Computed values

hexagonal scandium selenite (P63/m, #176) was studied in r2SCAN meta-GGA, where its electronic dielectric constant equals 3.23, its ε_0 − ε_∞ equals 4.77, its real part of the refractive index equals 1.80, its birefringence Δn equals 0.080, its optical reflectivity at photon energies below E_g equals 0.081 and its high-frequency polarizability α_∞ equals 22.7 Å³ per formula unit.